Simulation summary

r2SCAN predicts that Pd4Pt2Bi (space group C2/m, #12) has an ε2^inter(0.5 eV) of 114, an ε2^inter(0.75 eV) of 95, an ε2^inter(1 eV) of 66, an ε2^inter(1.25 eV) of 39, an ε2^inter(1.5 eV) of 30 and an ε2^inter(2 eV) of 21.
r2SCAN gives Sr2IrSi (space group Amm2) an ε2^inter(3 eV) of 8.3 and an ε2^inter(5 eV) of 4.0.